Simulation summary

We ran HISS on a Ga vacancy near the interface of Al2O3 on GaN(0001) (1.6-Å depth in GaN relative to interface 2, (000-1) (N-polar) GaN face adjoining Al2O3, bonded to 4 N atoms) (remark: one site in one model; the defect moves or rebonds away from this site; not converged with the cell's size; the same calculation in HSE06 missed its lab check) and found that its (+4/+3) charge transition level above the VBM of GaN is 0.85 eV.
When a Ga dangling bond (backed by three N) with Si in place of the Ga near the interface of SiO2 on the polar faces of GaN (0.7 Å inside GaN from interface 1, SiO2/GaN on the (0001) Ga face) is calculated with TASK (remark: one site in one model; the same calculation in HSE06 missed its lab check), the (+2/+1) charge transition level above the VBM of GaN is 1.51 eV and the (+1/0) charge transition level above the VBM of GaN is 2.68 eV.